Relaxed structures from a DFT study of atomic H adsorbed on Ni/Si-terminated NiSi(111) precovered with 7.8 Ni per nm²

They can include metastable forms and reference structures, such as a clean host or a free molecule. Learned potentials proposed many of the starting structures, and made any amorphous part.

A slab (HNi51Si48), relaxed in rev-vdW-DF2 with the first 51 atoms held:
100
Lattice="12.2077 0 0 -3.6401 9.4845 0 0 0 22.5" pbc="T T F"
Si 10.925 0.632 6
Si 5.643 3.794 6
Si 0.36 6.955 6
Ni 10.224 2.833 6.214
Ni 4.942 5.995 6.214
Ni -0.341 9.156 6.214
Si 5.426 0.475 6.349
Si 0.144 3.637 6.349
Si 7.069 6.798 6.349
Si 1.746 1.488 6.425
Si 8.671 4.65 6.425
Si 3.389 7.811 6.425
Ni 3.874 2.291 6.56
Ni -1.409 5.453 6.56
Ni 5.516 8.614 6.56
Si 8.455 1.331 6.774
Si 3.172 4.492 6.774
Si -2.11 7.654 6.774
Ni 6.365 2.25 7.511
Ni 1.083 5.412 7.511
Ni 8.008 8.573 7.511
Ni -0.119 1.743 7.78
Ni 6.806 4.905 7.78
Ni 1.523 8.066 7.78
Si 9.998 2.662 8.517
Si 4.716 5.824 8.517
Si -0.567 8.985 8.517
Ni 2.372 1.702 8.731
Ni 9.297 4.863 8.731
Ni 4.015 8.025 8.731
Si 6.102 0.357 8.942
Si 4.499 2.505 8.866
Si 0.82 3.518 8.942
Si -0.783 5.667 8.866
Si 7.745 6.68 8.942
Si 6.142 8.828 8.866
Ni 8.229 1.16 9.077
Ni 2.947 4.321 9.077
Ni -2.336 7.483 9.077
Si 0.603 0.2 9.291
Si 7.528 3.361 9.291
Si 2.246 6.522 9.291
Ni 10.721 1.119 10.028
Ni 5.438 4.28 10.028
Ni 0.156 7.441 10.028
Ni 4.236 0.612 10.297
Ni -1.046 3.773 10.297
Ni 5.879 6.934 10.297
Si 2.147 1.531 11.033
Si 9.072 4.692 11.033
Si 3.789 7.854 11.033
Ni 6.731 0.573 11.233
Ni 1.444 3.739 11.238
Ni 8.377 6.898 11.238
Si 8.867 1.365 11.44
Si 5.222 2.387 11.408
Si 3.582 4.534 11.434
Si -0.067 5.55 11.416
Si 6.858 8.708 11.419
Si -1.69 7.699 11.458
Ni 0.414 0.033 11.617
Ni 7.337 3.203 11.626
Ni 2.053 6.371 11.628
Si -0.357 2.228 11.79
Si 6.572 5.396 11.792
Si 1.274 8.557 11.792
Ni 9.762 3.133 12.584
Ni 4.482 6.298 12.585
Ni -0.816 9.481 12.629
Ni 3.366 2.556 12.698
Ni -1.911 5.711 12.726
Ni 5.004 8.879 12.722
Si 6.45 0.28 13.508
Si 1.185 3.415 13.519
Si 8.092 6.603 13.512
Ni 5.788 2.495 13.666
Ni 0.534 5.628 13.664
Ni 7.446 8.815 13.67
Si 9.591 1.012 14.041
Ni -0.528 1.905 13.991
Si 4.296 4.195 14.015
Ni 6.408 5.071 13.999
Ni 1.139 8.213 13.992
Si 0.94 0.167 14.111
Si 7.863 3.318 14.083
Si 2.588 6.446 14.116
Si -0.957 7.32 14.052
Si 4.189 1.027 14.406
Si -1.099 4.186 14.398
Si 5.819 7.364 14.403
Ni 9.045 5.101 14.822
Ni 3.752 8.257 14.816
Ni 2.154 1.948 14.876
Ni 7.659 1.286 15.091
Ni -2.899 7.604 15.093
Ni 2.374 4.389 15.16
Ni 9.642 2.791 15.356
Ni 4.382 5.947 15.36
Ni -0.905 9.096 15.359
H 2.326 3.011 16.091

A slab (HNi51Si48), relaxed in rev-vdW-DF2 with the first 51 atoms held:
100
Lattice="12.2077 0 0 -3.6401 9.4845 0 0 0 22.5" pbc="T T F"
Si 10.925 0.632 6
Si 5.643 3.794 6
Si 0.36 6.955 6
Ni 10.224 2.833 6.214
Ni 4.942 5.995 6.214
Ni -0.341 9.156 6.214
Si 5.426 0.475 6.349
Si 0.144 3.637 6.349
Si 7.069 6.798 6.349
Si 1.746 1.488 6.425
Si 8.671 4.65 6.425
Si 3.389 7.811 6.425
Ni 3.874 2.291 6.56
Ni -1.409 5.453 6.56
Ni 5.516 8.614 6.56
Si 8.455 1.331 6.774
Si 3.172 4.492 6.774
Si -2.11 7.654 6.774
Ni 6.365 2.25 7.511
Ni 1.083 5.412 7.511
Ni 8.008 8.573 7.511
Ni -0.119 1.743 7.78
Ni 6.806 4.905 7.78
Ni 1.523 8.066 7.78
Si 9.998 2.662 8.517
Si 4.716 5.824 8.517
Si -0.567 8.985 8.517
Ni 2.372 1.702 8.731
Ni 9.297 4.863 8.731
Ni 4.015 8.025 8.731
Si 6.102 0.357 8.942
Si 4.499 2.505 8.866
Si 0.82 3.518 8.942
Si -0.783 5.667 8.866
Si 7.745 6.68 8.942
Si 6.142 8.828 8.866
Ni 8.229 1.16 9.077
Ni 2.947 4.321 9.077
Ni -2.336 7.483 9.077
Si 0.603 0.2 9.291
Si 7.528 3.361 9.291
Si 2.246 6.522 9.291
Ni 10.721 1.119 10.028
Ni 5.438 4.28 10.028
Ni 0.156 7.441 10.028
Ni 4.236 0.612 10.297
Ni -1.046 3.773 10.297
Ni 5.879 6.934 10.297
Si 2.147 1.531 11.033
Si 9.072 4.692 11.033
Si 3.789 7.854 11.033
Ni 6.724 0.576 11.249
Ni 1.449 3.736 11.236
Ni 8.367 6.898 11.241
Si 8.864 1.373 11.44
Si 5.205 2.389 11.415
Si -0.076 5.548 11.411
Si -1.703 7.694 11.442
Si 6.847 8.711 11.421
Si 3.592 4.525 11.46
Ni 0.408 0.043 11.622
Ni 7.335 3.201 11.621
Ni 2.05 6.356 11.605
Si -0.356 2.233 11.792
Si 6.564 5.389 11.796
Si 1.282 8.554 11.797
Ni 9.768 3.14 12.582
Ni 4.469 6.311 12.584
Ni -0.806 9.465 12.587
Ni 3.363 2.577 12.736
Ni -1.926 5.723 12.723
Ni 4.985 8.9 12.737
Si 6.458 0.256 13.535
Si 1.165 3.45 13.507
Si 8.093 6.594 13.516
Ni 5.812 2.475 13.655
Ni 0.505 5.661 13.656
Ni 7.441 8.821 13.666
Si 9.605 1.043 14.026
Ni -0.51 1.921 14.003
Ni 6.37 5.068 14.004
Si 2.583 6.476 14.023
Si -0.977 7.341 14.048
Ni 1.115 8.229 14.002
Si 0.944 0.17 14.087
Si 7.872 3.339 14.074
Si 4.317 4.083 14.221
Si 5.814 7.353 14.317
Si 4.181 1.034 14.396
Si -1.105 4.21 14.406
Ni 2.125 1.958 14.828
Ni 9.047 5.118 14.844
Ni 3.768 8.243 14.878
Ni 7.682 1.304 15.091
Ni 2.333 4.475 15.091
Ni -2.909 7.621 15.094
Ni 9.648 2.809 15.36
Ni 4.365 6.012 15.354
Ni -0.92 9.123 15.358
H 3.895 7.313 16.235

A slab (HNi51Si48), relaxed in rev-vdW-DF2 with the first 51 atoms held:
100
Lattice="12.2077 0 0 -3.6401 9.4845 0 0 0 22.5" pbc="T T F"
Si 10.925 0.632 6
Si 5.643 3.794 6
Si 0.36 6.955 6
Ni 10.224 2.833 6.214
Ni 4.942 5.995 6.214
Ni -0.341 9.156 6.214
Si 5.426 0.475 6.349
Si 0.144 3.637 6.349
Si 7.069 6.798 6.349
Si 1.746 1.488 6.425
Si 8.671 4.65 6.425
Si 3.389 7.811 6.425
Ni 3.874 2.291 6.56
Ni -1.409 5.453 6.56
Ni 5.516 8.614 6.56
Si 8.455 1.331 6.774
Si 3.172 4.492 6.774
Si -2.11 7.654 6.774
Ni 6.365 2.25 7.511
Ni 1.083 5.412 7.511
Ni 8.008 8.573 7.511
Ni -0.119 1.743 7.78
Ni 6.806 4.905 7.78
Ni 1.523 8.066 7.78
Si 9.998 2.662 8.517
Si 4.716 5.824 8.517
Si -0.567 8.985 8.517
Ni 2.372 1.702 8.731
Ni 9.297 4.863 8.731
Ni 4.015 8.025 8.731
Si 6.102 0.357 8.942
Si 4.499 2.505 8.866
Si 0.82 3.518 8.942
Si -0.783 5.667 8.866
Si 7.745 6.68 8.942
Si 6.142 8.828 8.866
Ni 8.229 1.16 9.077
Ni 2.947 4.321 9.077
Ni -2.336 7.483 9.077
Si 0.603 0.2 9.291
Si 7.528 3.361 9.291
Si 2.246 6.522 9.291
Ni 10.721 1.119 10.028
Ni 5.438 4.28 10.028
Ni 0.156 7.441 10.028
Ni 4.236 0.612 10.297
Ni -1.046 3.773 10.297
Ni 5.879 6.934 10.297
Si 2.147 1.531 11.033
Si 9.072 4.692 11.033
Si 3.789 7.854 11.033
Ni 6.728 0.573 11.234
Ni 1.439 3.736 11.245
Ni 8.376 6.902 11.228
Si 8.862 1.371 11.437
Si 5.21 2.383 11.429
Si 3.574 4.535 11.423
Si -0.072 5.548 11.416
Si -1.698 7.696 11.438
Si 6.855 8.711 11.422
Ni 0.409 0.045 11.627
Ni 7.331 3.208 11.624
Ni 2.049 6.369 11.61
Si -0.357 2.239 11.804
Si 6.578 5.4 11.788
Si 1.282 8.558 11.796
Ni 9.755 3.139 12.587
Ni 4.474 6.299 12.607
Ni -0.808 9.463 12.591
Ni 3.354 2.566 12.733
Ni -1.919 5.727 12.727
Ni 5.001 8.885 12.724
Si 6.44 0.304 13.513
Si 1.169 3.461 13.542
Si 8.087 6.623 13.504
Ni 5.788 2.515 13.684
Ni 0.525 5.662 13.664
Ni 7.433 8.831 13.677
Si 9.587 1.038 14.03
Ni -0.524 1.928 14.014
Si 4.315 4.228 13.956
Ni 6.41 5.099 13.997
Ni 1.112 8.26 14.007
Si 0.936 0.18 14.089
Si 7.859 3.339 14.089
Si 2.58 6.527 14.053
Si -0.969 7.343 14.051
Si 4.169 1.055 14.41
Si -1.115 4.212 14.399
Si 5.819 7.379 14.428
Ni 2.112 1.952 14.838
Ni 9.035 5.123 14.822
Ni 3.764 8.288 14.823
Ni 7.66 1.304 15.094
Ni 2.423 4.504 15.127
Ni -2.908 7.624 15.087
Ni 9.639 2.809 15.362
Ni 4.34 5.938 15.384
Ni -0.925 9.123 15.36
H 3.37 5.067 16.349

A slab (Ni51Si48), relaxed in rev-vdW-DF2 with the first 51 atoms held:
99
Lattice="12.2077 0 0 -3.6401 9.4845 0 0 0 22.5" pbc="T T F"
Si 10.925 0.632 6
Si 5.643 3.794 6
Si 0.36 6.955 6
Ni 10.224 2.833 6.214
Ni 4.942 5.995 6.214
Ni -0.341 9.156 6.214
Si 5.426 0.475 6.349
Si 0.144 3.637 6.349
Si 7.069 6.798 6.349
Si 1.746 1.488 6.425
Si 8.671 4.65 6.425
Si 3.389 7.811 6.425
Ni 3.874 2.291 6.56
Ni -1.409 5.453 6.56
Ni 5.516 8.614 6.56
Si 8.455 1.331 6.774
Si 3.172 4.492 6.774
Si -2.11 7.654 6.774
Ni 6.365 2.25 7.511
Ni 1.083 5.412 7.511
Ni 8.008 8.573 7.511
Ni -0.119 1.743 7.78
Ni 6.806 4.905 7.78
Ni 1.523 8.066 7.78
Si 9.998 2.662 8.517
Si 4.716 5.824 8.517
Si -0.567 8.985 8.517
Ni 2.372 1.702 8.731
Ni 9.297 4.863 8.731
Ni 4.015 8.025 8.731
Si 6.102 0.357 8.942
Si 4.499 2.505 8.866
Si 0.82 3.518 8.942
Si -0.783 5.667 8.866
Si 7.745 6.68 8.942
Si 6.142 8.828 8.866
Ni 8.229 1.16 9.077
Ni 2.947 4.321 9.077
Ni -2.336 7.483 9.077
Si 0.603 0.2 9.291
Si 7.528 3.361 9.291
Si 2.246 6.522 9.291
Ni 10.721 1.119 10.028
Ni 5.438 4.28 10.028
Ni 0.156 7.441 10.028
Ni 4.236 0.612 10.297
Ni -1.046 3.773 10.297
Ni 5.879 6.934 10.297
Si 2.147 1.531 11.033
Si 9.072 4.692 11.033
Si 3.789 7.854 11.033
Ni 6.727 0.576 11.236
Ni 1.445 3.737 11.237
Ni 8.37 6.899 11.237
Si 8.864 1.371 11.438
Si 5.21 2.387 11.421
Si 3.581 4.533 11.438
Si -0.072 5.548 11.421
Si -1.702 7.694 11.438
Si 6.853 8.71 11.421
Ni 0.409 0.044 11.623
Ni 7.334 3.206 11.623
Ni 2.051 6.367 11.623
Si -0.358 2.234 11.795
Si 6.567 5.396 11.795
Si 1.285 8.557 11.795
Ni 9.761 3.139 12.586
Ni 4.479 6.301 12.586
Ni -0.804 9.462 12.586
Ni 3.356 2.566 12.726
Ni -1.926 5.727 12.726
Ni 4.999 8.889 12.726
Si 6.442 0.297 13.513
Si 1.16 3.458 13.513
Si 8.085 6.62 13.513
Ni 5.795 2.507 13.671
Ni 0.512 5.669 13.671
Ni 7.437 8.83 13.671
Si 9.592 1.036 14.033
Ni -0.521 1.927 14.007
Si 4.309 4.198 14.033
Ni 6.404 5.089 14.007
Si -0.973 7.359 14.033
Ni 1.122 8.25 14.007
Si 0.94 0.176 14.082
Si 7.865 3.337 14.082
Si 2.582 6.498 14.083
Si 4.169 1.055 14.405
Si -1.114 4.216 14.405
Si 5.811 7.378 14.405
Ni 2.108 1.96 14.83
Ni 9.033 5.122 14.83
Ni 3.75 8.284 14.83
Ni 7.661 1.303 15.09
Ni 2.379 4.464 15.091
Ni -2.904 7.627 15.09
Ni 9.641 2.808 15.36
Ni 4.359 5.97 15.359
Ni -0.924 9.131 15.359
